crystal & method & remark & result \\
\hline
c-BN(001) covered by Cu2Sb & r2SCAN with HSE06 band edges & this method failed its lab check & electron barrier 3.38 eV; hole barrier 2.41 eV \\
M'-GdTaO4(11-1)/cubic Rb2PtCl6(100) heterojunction & r2SCAN+rVV10 with HSE06 band edges & 4f levels left out & valence offset (film less substrate) -0.89 eV; conduction offset (film less substrate) 1.70 eV \\
cubic Cs2PtCl6(110)/trigonal SrMg2As2(10-11) heterojunction & r2SCAN+rVV10 with HSE06 band edges & - & valence offset (film less substrate) -2.68 eV; conduction offset (film less substrate) -1.38 eV \\
B20 PdGa(100) on an orthorhombic InBr(010) substrate & r2SCAN+rVV10 with HSE06 band edges & this method failed a lab check: a barrier's change between two metals on one substrate & electron barrier 0.94 eV; hole barrier 0.37 eV \\